Simulation summary

Formula; Symmetry; Case; Theory; Remark; Result
monoclinic Lu2Si2O7; P2_1/c; (010) surface, 15.9 Å film; HISS; -; electron affinity 1.89 eV
tetragonal Cs2MgBr4; I4/mmm; -; r²SCAN; -; bulk modulus 17 GPa
La2LuScO6; P3m1; -; SevenNet-l3i5+D3(BJ) (machine-learned potential); -; volume 14.1 Å³/atom
hexagonal HfPo; P6_3/mmc; (11-20) surface, 5.6 Å film; GGA-PBEsol; -; surface energy 0.82 J/m2
monoclinic Sr2Bi2O2Se3; C2/m; substitutional sulfur impurity at the selenium site (10-fold site), 1 in 9; r²SCAN; -; "lattice constant a 13.57 Å; lattice constant b 4.092 Å; lattice constant c 9.561 Å; mean distance from the doped site to its 10 nearest neighbours 3.213 Å; change in volume per atom -0.921 %"
TlSbTeO6; P312; -; SevenNet-0 (machine-learned potential); without LO-TO splitting; highest zone-center phonon 606 cm-1
tetragonal SrCuNiP2; I-4m2; (100) surface, 6.0 Å film; rMS-RPBEl; -; work function 3.35 eV
hexagonal ZnHg3S4; P6_3mc; -; r²SCAN; -; "density 6.789 g/cm³; mean distance to the nearest neighbour 2.423 Å; lattice constant a 8.174 Å; lattice constant c 6.724 Å; mean distance from Zn to its 4 nearest neighbours 2.345 Å; mean distance from Hg to its 4 nearest neighbours 2.568 Å"
Ga4Al2PBi3Sb2; P1; -; r²SCAN; -; mean distance from Bi to its 4 nearest neighbours 2.740 Å
tetragonal FePd2Zn; P4/mmm; (110) surface, 5.9 Å film; GGA-PBEsol; -; surface energy 1.84 J/m2
monoclinic FePdNi4; C2/m; (100) surface, 7.5 Å film; HSE; -; calculated band gap 0.00 eV
monoclinic Cs2CaCd2O4; C2/m; substitutional fluorine impurity at the oxygen site (6-fold site), 1 in 12; r2SCAN+D3(BJ); -; substitution energy -1.06 eV